r2SCAN + T-matrix and Boltzmann transport run on wurtzite AlN (P63mc), Au on Al's site, neutral, 2 unpaired electrons, 1e20 defects/cm³, averaged over directions (remark: this method missed its lab check; leaves out scattering by the defect's spin or reorientation; rough, as its electronic state depends on the k-points) finished: lattice thermal conductivity at 200 K = 108 W/(m K), lattice thermal conductivity at 400 K = 81.0 W/(m K), lattice thermal conductivity at 600 K = 62.8 W/(m K)
PBEsol (partly with r2SCAN force constants) + T-matrix and Boltzmann transport run on cubic diamond (carbon), Cu interstitial (Cu_{i}), charge-neutral paramagnetic centers with 1 unpaired electron, N_def = 1×10^20 cm^-3 (remark: the same calculation in r2SCAN missed its lab check; leaves out scattering by the defect's spin or reorientation; rough, as its electronic state depends on the k-points; the force constants are rough) finished: lattice thermal conductivity at 200 K = 454 W/(m K), lattice thermal conductivity at 400 K = 308 W/(m K), lattice thermal conductivity at 600 K = 299 W/(m K)
r2SCAN + T-matrix and Boltzmann transport run on 3C-carborundum, Fe substitutional on Si (Fe_{Si}), 1 × 10^20 defects per cm^3, each with charge +2 and 2 unpaired electrons, no phonon scattering by free carriers (remark: this method missed its lab check on dopants that give free carriers; the defect's scattering is probably a little low; leaves out scattering by the defect's spin or reorientation; may not be converged in the phonon mesh) finished: lattice thermal conductivity at 200 K = 410 W/(m K), lattice thermal conductivity at 400 K = 202 W/(m K), lattice thermal conductivity at 600 K = 139 W/(m K)
PBEsol (partly with r2SCAN force constants) + T-matrix and Boltzmann transport run on c-diindium trioxide, Si substitutional on O (Si_{O}), defect charge +4, off-center Si resembling an interstitial next to a vacancy, scattering by free carriers excluded, 1e20 defects per cm³ (remark: the same calculation in r2SCAN missed its lab check on dopants that give free carriers; the defect's scattering is probably a little low) finished: lattice thermal conductivity at 200 K = 7.81 W/(m K), lattice thermal conductivity at 400 K = 4.94 W/(m K), lattice thermal conductivity at 600 K = 3.84 W/(m K)
HSE06 (partly with r2SCAN force constants) + T-matrix and Boltzmann transport run on α-aluminum(III) oxide (R-3c), Mn interstitial (Mn_{i}), defect conc. 1E20/cm3, q = +3, 2 unpaired e⁻, directional avg., excl. free-carrier scattering (remark: the same calculation in r2SCAN missed its lab check on dopants that give free carriers; the defect's scattering is probably a little low; leaves out scattering by the defect's spin or reorientation) finished: lattice thermal conductivity at 200 K = 44.3 W/(m K), lattice thermal conductivity at 400 K = 20.4 W/(m K), lattice thermal conductivity at 600 K = 14.0 W/(m K)
PBEsol (partly with r2SCAN force constants) + T-matrix and Boltzmann transport run on zinc-blende ZnSe (F-43m), P substitutional on Zn (P_{Zn}), q = +1, defect density 1×10²⁰ cm⁻³, without phonon-carrier scattering (remark: the same calculation in r2SCAN missed its lab check on dopants that give free carriers; the defect's scattering is probably a little low; from a small supercell, whose images affect the defect strongly) finished: lattice thermal conductivity at 200 K = 11.9 W/(m K), lattice thermal conductivity at 400 K = 6.87 W/(m K), lattice thermal conductivity at 600 K = 4.77 W/(m K)
r2SCAN + T-matrix and Boltzmann transport run on alpha-gallium sesquioxide, Fe substitutional on Ga (Fe_{Ga}), defect conc. 1E20/cm3, q = +2, 3 unpaired e⁻, directional avg., excl. free-carrier scattering (remark: this method missed its lab check on dopants that give free carriers; the defect's scattering is probably a little low; leaves out scattering by the defect's spin or reorientation) finished: lattice thermal conductivity at 200 K = 23.9 W/(m K), lattice thermal conductivity at 400 K = 10.9 W/(m K), lattice thermal conductivity at 600 K = 7.22 W/(m K)
HSE06 (partly with r2SCAN force constants) + T-matrix and Boltzmann transport run on ZnInGaO4 (R3m), interstitial B, ordered model, charge +3, no free-carrier scattering, 1e20 defects/cm³, averaged over directions (remark: the same calculation in r2SCAN missed its lab check on dopants that give free carriers; the defect's scattering is probably a little low; the real, disordered material conducts heat much less well) finished: lattice thermal conductivity at 200 K = 20.8 W/(m K), lattice thermal conductivity at 400 K = 11.1 W/(m K), lattice thermal conductivity at 600 K = 7.81 W/(m K)
HSE06 (partly with r2SCAN force constants) + T-matrix and Boltzmann transport run on zinc-blende ZnTe, Zn vacancy, q = -2, defect density 1×10²⁰ cm⁻³, without phonon-carrier scattering (remark: the same calculation in r2SCAN missed its lab check on dopants that give free carriers; the defect's scattering is probably a little low; a lower structure may have been missed; this charge state may not be the stable one) finished: lattice thermal conductivity at 200 K = 11.8 W/(m K), lattice thermal conductivity at 400 K = 7.19 W/(m K), lattice thermal conductivity at 600 K = 5.09 W/(m K)
HSE06 (partly with r2SCAN force constants) + T-matrix and Boltzmann transport run on zinc-blende InP (F-43m), interstitial Pt, neutral, 1e20 defects/cm³ (remark: the same calculation in r2SCAN missed its lab check; from a small supercell, whose images affect the defect strongly; rough, as an atom is too loosely held to be harmonic) finished: lattice thermal conductivity at 200 K = 16.4 W/(m K), lattice thermal conductivity at 400 K = 11.1 W/(m K), lattice thermal conductivity at 600 K = 8.54 W/(m K)
HSE06 (partly with r2SCAN force constants) + T-matrix and Boltzmann transport run on MgO (Fm-3m), interstitial Na, charge +1, no free-carrier scattering, 1e20 defects/cm³ (remark: the same calculation in r2SCAN missed its lab check on dopants that give free carriers; the defect's scattering is probably a little low; may not be converged in the phonon mesh) finished: lattice thermal conductivity at 200 K = 48.0 W/(m K), lattice thermal conductivity at 400 K = 27.6 W/(m K), lattice thermal conductivity at 600 K = 19.0 W/(m K)
HSE06 (partly with r2SCAN force constants) + T-matrix and Boltzmann transport run on zinc-blende gallium monoarsenide, Ir substitutional on Ga (Ir_{Ga}), charge state +1, 1 unpaired electron, free-carrier scattering neglected, defect concentration 1 × 10²⁰ cm⁻³ (remark: the same calculation in r2SCAN missed its lab check on dopants that give free carriers; the defect's scattering is probably a little low; leaves out scattering by the defect's spin or reorientation; rough, as its electronic state depends on the k-points) finished: lattice thermal conductivity at 200 K = 18.7 W/(m K), lattice thermal conductivity at 400 K = 12.6 W/(m K), lattice thermal conductivity at 600 K = 9.57 W/(m K)